[LAK on r²SCAN geometries] amorphous gallium zinc oxide with an atomic Ga:Zn ratio of 2:1, Ga atom (bonded to 4 O; 2.24 Å from the defect) at an O vacancy holding two H (charge 0; as two H on metals; the missing O was bonded to 2 Ga and 2 Zn; nearest metals Ga at 2.2 Å, Ga at 2.4 Å, Zn at 2.5 Å, Zn at 2.6 Å and Ga at 3.6 Å) (remark: such values missed their lab check; a learned potential made the glass): ⁷¹Ga C_Q = -12.3 MHz